Simulation summary

WC predicts that a (100)-oriented surface of LaCuNiGe2 (I-4m2, tetragonal) (6.3 Å thick film) (remark: doubtful: it includes the strain energy of another functional's geometry) has a surface energy per unit area of 1.65 J/m2.

HSE12 predicts that a (010)-oriented surface of Y6C2PS3 (C2/m, monoclinic) (11.3 Å thick film) (remark: doubtful: it includes the strain energy of another functional's geometry) has a surface energy per unit area of 1.93 J/m2.

r2SCAN+D3(BJ)+SOC predicts that a (010)-oriented surface of BaAgBiSe3 (P21/m, monoclinic) (4.3 Å thick film) (remark: doubtful: it includes the strain energy of another functional's geometry) has a surface energy per unit area of 0.52 J/m2.

DFT-PBEsol predicts that the (110) surface of Sc3Te2S2 (C2/m) (10.7 Å film) has a surface energy per unit area of 0.69 J/m2.